Crystal  System  Theory  Remark  E$_{rel}$ of the parent crystal (reference: bulk monoclinic P21/c) [meV per cation]
substrate-free HfO$_{2}$ film with a thickness of 8 cation layers, cut parallel to the (011) plane of the polar Pca21 crystal  polar axis c, with 3 H2O taken up on each face per 37 Å² cell  r²SCAN on r²SCAN+rVV10 geometries  not checked against measurements  61.7
a free-standing (111) film of 8 cation layers cut from cubic (Fm-3m) ZrO2  bare, held to its symmetry  r²SCAN on r²SCAN+rVV10 geometries  not checked against measurements  167.6